* Cu in Fm-3m, pair of substitutional zirconium (replacing copper) and interstitial carbon atoms, 108-site supercell, pair separation 2.42 Å, 3 common host neighbors, C coordinated by 6 Cu: DFT-r2SCAN change in total relaxation volume on association of the two defects -0.7 Å3, largest shift in position of any host atom 0.39 Å, Zr Bader charge 1.61 e, minimum Zr-Cu distance 2.63 Å, displacement of Zr from the ideal lattice site 0.24 Å, C Bader charge -1.06 e
* Al in Fm-3m, Mn-F complex (substitutional Mn and off-center substitutional F on two Al sites), supercell of 108 sites, pair distance 4.26 Å, ideal sites 2.82 Å apart, no shared host neighbours, F with 3 neighbouring Al: DFT-r2SCAN change in total relaxation volume on association of the two defects 1.3 Å3, largest shift in position of any host atom 0.17 Å, Mn Bader charge -0.34 e, minimum Mn-Al distance 2.74 Å, displacement of Mn from the ideal lattice site 0.06 Å, F Bader charge -1.05 e